Calculated properties

| formula | symmetry | case | theory | result |
|---|---|---|---|---|
| sapphire (aluminum(III) oxide) | - | oxygen–aluminum divacancy, charge -1, atom: Al with 5 O at 1.74 to 2.04 Å, 2.1 Å from the defect | r2SCAN meta-GGA | ground-state q_Bader(Al) 2.49 e; change in Al Bader charge relative to the perfect crystal -0.02 e |
| wurtzite AlN | P63mc | interstitial N, charge -3, atom: Al with 5 N at 1.85 to 2.05 Å, 2.0 Å from the defect | r2SCAN meta-GGA | ground-state q_Bader(Al) 2.42 e; change in Al Bader charge relative to the perfect crystal 0.02 e |
| clean Al(111) surface | - | surface Al atom (bonded to 9 Al, and to Hf of the adsorbate; level with the adsorbate-free surface's top heavy atom; one of 2 alike) beside intact adsorbed HfCl4, areal coverage of 0.91 per square nanometer | r²SCAN on r²SCAN+rVV10 geometries | ground-state partial charge on Al from Bader analysis -0.13 e; net Bader charge of the core-ionized aluminum atom, core-hole charge included -1.57 e |
| RuAl (ruthenium monoaluminide) | Pm-3m | - | r2SCAN meta-GGA | Bader charge of Al (on the site beside 8 Ru and 6 Al) 2.05 e; Bader charge of Ru (on the site beside 8 Al and 6 Ru) -2.05 e |